First-principles data

Cs3 Te6 Th2 Tl1 (space group C2/m) was studied in DFT-r2SCAN, where its r²SCAN energy gap without spin-orbit interaction equals 1.14 eV.
In1 La1 Te2 (space group R-3m) was studied in DFT-r2SCAN, where its r²SCAN energy gap without spin-orbit interaction equals 0.52 eV.
Cd1 S1 (space group R3m) was studied in DFT-r2SCAN, where its r²SCAN energy gap without spin-orbit interaction equals 1.63 eV. In the lab, Cd1 S1 (hexagonal, P63mc) shows a band gap of 2.42 eV.
Within DFT-r2SCAN, Cs2AgBaBr5 (space group Cmc21) is found to have a r²SCAN energy gap without spin-orbit interaction of 3.25 eV.
Within DFT-r2SCAN, C₁₂H₂₂O₄Pb (space group P-1) is found to have a r²SCAN energy gap without spin-orbit interaction of 4.66 eV.
Within DFT-r2SCAN, Cu2 S3 Zr1 (space group P2₁/m) is found to have a r²SCAN energy gap without spin-orbit interaction of 0.70 eV.
UTiNb2O10 (space group Fddd) was studied in DFT-r2SCAN, where its r²SCAN energy gap without spin-orbit interaction equals 2.51 eV.
As2 Hf2 O9 (space group C2/m) was studied in DFT-r2SCAN, where its r²SCAN energy gap without spin-orbit interaction equals 5.06 eV.
Within DFT-r2SCAN, C₄H₆N₆O (space group Cc) is found to have a r²SCAN energy gap without spin-orbit interaction of 4.43 eV.
Within DFT-r2SCAN, Zn5TeSe4 (space group I-4m2) is found to have a r²SCAN energy gap without spin-orbit interaction of 1.57 eV.
As4 Cs2 Sn1 Zn3 (space group C222) was studied in DFT-r2SCAN, where its r²SCAN energy gap without spin-orbit interaction equals 0.07 eV.
Within DFT-r2SCAN, (NH₄)₂Mg₃(SO₄)₃(OH)₂·2H₂O (space group Cmc2₁) is found to have a r²SCAN energy gap without spin-orbit interaction of 6.01 eV.